Simulation summary

- zinc-blende GaP in F-43m, O on P's site next to Zn on Ga's site, charge -1, spin 1/2, about Cs symmetry, nucleus: Ga with 4 P at 2.35 to 2.37 Å, 3.92 Å from the atom with the most spin, mean of 2 alike: HSE06 (remark: this charge is never the stable one; the isotropic part lacks core polarization) isotropic ⁶⁹Ga hyperfine coupling a 146 MHz, axial ⁶⁹Ga hyperfine coupling b (A∥ = a + 2b) 5.72 MHz
- GaAs (gallium arsenide), vacant arsenic site paired with carbon incorporated on the arsenic sublattice, charge -1, spin 1/2, about C1 symmetry, nucleus: Ga with 4 As at 2.45 to 2.46 Å, 4.14 Å from the atom with the most spin: DD-PBE0 on HSE06 geometries (remark: this charge is never the stable one; the isotropic part lacks core polarization) isotropic ⁶⁹Ga hyperfine coupling a 154 MHz, axial ⁶⁹Ga hyperfine coupling b (A∥ = a + 2b) 5.72 MHz
- GaN (gallium nitride), fluorine interstitial defect paired with iron incorporated on the gallium sublattice, charge -1, spin 5/2, about Cs symmetry, nucleus: Ga with 4 N at 1.91 to 1.95 Å, 3.2 Å from the atom with the most spin, mean of 2 alike: PBEsol on HSE06 geometries (remark: the isotropic part lacks core polarization) isotropic ⁶⁹Ga hyperfine coupling a 7.03 MHz, axial ⁶⁹Ga hyperfine coupling b (A∥ = a + 2b) 0.97 MHz
- beta-Ga$_{2}$O$_{3}$, sulfur incorporated on the oxygen sublattice paired with lithium incorporated on the gallium sublattice, charge +1, spin 1/2, on the Ga site with 4 O at a mean 1.84 Å and the O site with 3 Ga at a mean 1.91 Å, about C1 symmetry, nucleus: Ga with 5 O at 1.93 to 2.07 Å and 1 S at 2.38 Å, 2.38 Å from the atom with the most spin: PBEsol on HSE06 geometries (remark: this charge is never the stable one; the isotropic part lacks core polarization) isotropic ⁶⁹Ga hyperfine coupling a -51.4 MHz, axial ⁶⁹Ga hyperfine coupling b (A∥ = a + 2b) -0.87 MHz
- monoclinic InGaZnO$_{4}$ (indium gallium zinc oxide) in P2/m, no. 10, tungsten incorporated on the indium sublattice paired with lithium incorporated on the zinc sublattice, Ga and Zn ordered in rows, charge 0, spin 1, on the In site with 6 O at a mean 2.19 Å, about C1 symmetry, nucleus: Ga with 5 O at 1.84 to 2.17 Å, 3.59 Å from the atom with the most spin: HSE06 (remark: sensitive to the k-mesh; rough, as it's sensitive to the k-mesh; the isotropic part lacks core polarization) isotropic ⁶⁹Ga hyperfine coupling a 14.2 MHz, axial ⁶⁹Ga hyperfine coupling b (A∥ = a + 2b) 0.72 MHz
- α-Al2O3 in R-3c, F on O's site next to Ga on Al's site, charge 0, spin 1/2, about C1 symmetry, nucleus: Ga with 5 O at 1.93 to 2.25 Å, part of the defect and with the most spin: DD-PBE0 on HSE06 geometries (remark: this charge is never the stable one; the isotropic part lacks core polarization) isotropic ⁶⁹Ga hyperfine coupling a 7582 MHz, axial ⁶⁹Ga hyperfine coupling b (A∥ = a + 2b) 56.8 MHz